Simulation summary

- monoclinic HfO₂, Rh atom occupying a Hf lattice site: DD-RSH-CAM (remark: the carriers may be the host's own; a charge may not be stable; a further charge may be stable) q_max (stable charge states) 3 e
- CHC(C)O* dissociation to CC(C)O* + H* at the (111) surface of molybdenum: rev-vdW-DF2 length of the breaking C-H bond in the transition state 1.60 angstrom, modulus of the imaginary harmonic frequency of the transition structure on a rigid slab 878 1/cm, Q_ads^TS (Bader, net) -2.44 e, zero-point energy correction to the forward activation energy -0.12 eV